| Formula | System | Theory | r_Mo–O (bond cleaved in the reaction) [angstrom] | Mo-O Mayer bond order (bond broken by the reaction) | r_Si–H (bond cleaved in the reaction) [angstrom] | Si-H Mayer bond order (bond broken by the reaction) | Mo-H bond distance (bond that forms during the reaction) [angstrom] | Bond order (Mayer) of the Mo–H bond formed on going from reactants to products |
|---|---|---|---|---|---|---|---|---|
| product complex of the gas-phase ligand exchange MoO2(acac)2 + SiH(CH3)3 → MoH(O)2(acac) + Si(CH3)3(OC(CH3)(CHC(CH3)(O))) | singlet; acac: acetylacetonate | ωB97X-D3(BJ) | 2.39 | 0.20 | 3.72 | 0.00 | 1.70 | 0.92 |